Simulation summary

Cd3HgSe2Te2 in Pm, P substituting for Se (next to 3 Cd and 1 Hg), 1 in 8 by DFT-r2SCAN -> lattice parameter a 7.787 angstrom, b 4.472 angstrom, c 7.729 angstrom, mean dopant–neighbour distance over the 4 closest atoms 2.501 angstrom, volume change per atom -1.060 %
GeSeTe in Pmm2, No. 25 by PBEsol+D3 -> mean density of states in a window of roughly ±0.2 eV centred on EF 0.321 states/eV per atom, mean Fermi velocity ⟨vF⟩ 5.134 10⁵ m/s
TlCuF3 in I4/mcm, No. 140 by r2SCAN+rVV10+SOC -> mean density of states in a window of roughly ±0.2 eV centred on EF 0.255 states/eV per atom
Al6As5N in P31m, No. 157 by DFT (LDA) (remark: doubtful: it includes the strain energy of another functional's geometry) -> alloy formation enthalpy from the P63mc parent compounds AlN and AlAs 97.78 meV/atom
(100)-oriented ramsdellite-type titanium dioxide surface, d_slab = 4.7 Å by MS2 -> calculated Eg (direct) 3.629 eV [observed: bulk TiO2 (anatase, I41/amd): smallest direct gap 3.5 eV]
(001)-oriented CoNiSi2 surface in P21, No. 4, d_slab = 4.4 Å by MACE-MPA-0 (machine-learned potential) -> surface energy σ 1.38 J/m²
MgSc2In in Cmcm, No. 63, Zn replacing In (Zn_In), 1/12 substitution by DFT-r2SCAN -> mean density of states in a window of roughly ±0.4 eV centred on EF 0.726 states/eV per atom
(110)-oriented Cr3Ru surface in P4/mmm, No. 123, d_slab = 4.0 Å by SevenNet-l3i5 (machine-learned potential) -> surface energy σ 2.45 J/m²
Co8Ge in I4/mmm, neutral Co vacancy (next to 10 Co and 2 Ge), 27-atom cell, Co-rich by PET-OMat-S (machine-learned potential) -> E_f 1.36 eV
(100)-oriented SrAgZn2In surface in Imm2, No. 44, d_slab = 8.6 Å by optB86b-vdW -> mean density of states in a window of roughly ±0.2 eV centred on EF 0.581 states/eV per atom
Ca2NF (calcium nitride fluoride) in Fd-3m, No. 227, (001) face, d_slab = 9.9 Å by DFT-HSE06 -> calculated Eg (direct) 2.109 eV
LaGa2Al4 in Cmmm, (100) surface, 8.5 Å film by DFT (LDA) -> calculated electronic band gap 0.00 eV
(10-10)-oriented Rh5Co surface in P-3m1, No. 164, d_slab = 4.6 Å by DFT-r2SCAN -> surface energy σ 2.43 J/m²
SrNiSn2 in P21/m, No. 11 by optB86b-vdW -> calculated electronic band gap 0.00 eV
VNbO4 in C2/m, No. 12 by PET-OMat-S (machine-learned potential) -> K0 155 GPa
SnTe (tin(II) telluride) in Pnma, No. 62, Ge replacing Sn (Ge_Sn), 1/16 substitution by rVV10 -> substitution energy 0.45 eV
BeZn3Se3S in R3m by PET-MAD-S 1.6 (machine-learned potential) -> volume per atom 20.4 Å3/atom
WRh3 in P63/mmc, No. 194, Ti replacing W (Ti_W), 1/6 substitution by DFT-HSE06 -> substitution energy -2.06 eV
Ta4AlSi in I422, (100) surface, 6.2 Å film by DFT-r2SCAN -> average nearest-neighbour interatomic distance 2.574 angstrom, slab thickness d between the centres of the outermost atoms 4.368 angstrom, shortest interatomic distance d_min 2.544 angstrom
Sc6RuP2 in P31m by PBEsol+DMFT -> largest long-lived d-shell local moment in the paramagnetic state 0.000 μB, maximum instantaneous local moment of a d shell 1.478 μB
YRh2B2C in Fmmm, No. 69 by DFT-r2SCAN -> K0 214 GPa
BaCrO4 in I41/amd, (110) surface, 8.3 Å film by DFT-PBEsol -> electron affinity χ 4.37 eV
ZrSeS in Imma by PET-OMAD-S (machine-learned potential) -> volume per atom 23.7 Å3/atom
(10-10)-oriented Y3Ag2Al surface in P-3m1, No. 164, d_slab = 13.1 Å by rev-vdW-DF2 (remark: doubtful: it includes the strain energy of another functional's geometry) -> surface energy σ 1.27 J/m²
(001)-oriented Ba2Ag2S2Se surface in C2/m, No. 12, d_slab = 5.9 Å by DFT-HSE06 -> average nearest-neighbour interatomic distance 2.716 angstrom, slab thickness d between the centres of the outermost atoms 3.504 angstrom, shortest interatomic distance d_min 2.530 angstrom
NiPd2Si4 in C2/m, No. 12 by DFT-r2SCAN -> mean density of states in a window of roughly ±0.4 eV centred on EF 0.294 states/eV per atom, alloy formation enthalpy from the C2/m parent compounds Pd3Si4 and Ni3Si4 3.997 meV/atom
SnS2 in R-3m, Lu substituting for Sn (site 1 of 2), 1 in 12 by rVV10 (remark: doubtful: the moment doesn't fit the electron count, so bands are partly filled on this k-mesh) -> total spin moment ms of the cell 0.504 μB, largest on-site spin moment 0.052 μB
(010)-oriented Pb3CdSeTe3 surface in Cm, No. 8, d_slab = 8.8 Å by HISS -> calculated Eg (direct) 1.598 eV
(100)-oriented Ta3Nb2Fe surface in Cmmm, No. 65, d_slab = 9.0 Å by HSEsol (remark: doubtful: it includes the strain energy of another functional's geometry) -> surface energy σ 2.48 J/m²
Ti3VMo4Pd4 in I4mm, No. 107 by DFT-HSE06 -> mean density of states in a window of roughly ±0.4 eV centred on EF 0.441 states/eV per atom, alloy formation enthalpy from the P4/nmm parent compounds VMoPd and TiMoPd -6.287 meV/atom
La12InSn3 in P4/mmm, No. 123, As replacing Sn (As_Sn) (site 1 of 2), 1/6 substitution by vdW-DF2 -> mean density of states in a window of roughly ±0.4 eV centred on EF 1.284 states/eV per atom
ordered Rb0.5Na2.5As in P3m1, No. 156 by DFT-PBEsol -> reflectance at 589 nm 38.88 %, real refractive index (589 nm) 3.332, extinction coefficient at 589 nm 1.744, real refractive index (193 nm) 0.659, extinction coefficient at 193 nm 1.237